Calculated properties

diffusion of the Ni vacancy along the Σ5 (210)[001] symmetric tilt grain boundary in CsCl-type NiAl | RPBE (remark: not checked against measurements) | migration barrier (along [001]) 0.30 eV | migration barrier (along [1-20]) 1.79 eV | migration barrier in the easiest direction minus the bulk's -2.08 eV | migration barrier in the easiest direction minus the bulk's, plus the segregation energy -2.13 eV
Al3Sc (Pm-3m), Pd migration by the vacancy mechanism, on Al's site, paired with a vacancy of Al | RPBE on r²SCAN geometries (remark: not checked against measurements; activation energies built on it missed their lab check) | migration barrier (in all three dimensions) 1.16 eV | top of the highest hop in which the guest moves (above the lowest guest-vacancy pair) 1.16 eV
the Cu adatom on fcc Cu(110), ideal cut | r2SCAN (remark: this method missed its lab check) | migration barrier (along [-110]) 0.30 eV | activation energy of diffusion, formation plus migration (along [-110]) 0.70 eV | migration barrier (across [-110]) 0.35 eV | activation energy of diffusion, formation plus migration (across [-110]) 0.75 eV
Si2 V1 (#180), substitutional Si on the V sublattice paired with a single V vacancy | r2SCAN (remark: this method missed its lab check on diffusion in compounds; a lower path may exist; uses lower magnetic states in which it wasn't relaxed) | migration barrier (in the basal plane) 4.65 eV | activation energy of diffusion, formation plus migration (in the basal plane, stoichiometric crystal at 300 °C) 9.88 eV | migration barrier (along c) 4.59 eV | activation energy of diffusion, formation plus migration (along c, stoichiometric crystal at 300 °C) 9.82 eV